r2SCAN run on CaO8P2Pd (P-3) finished: calculated E_g^dir = 2.20 eV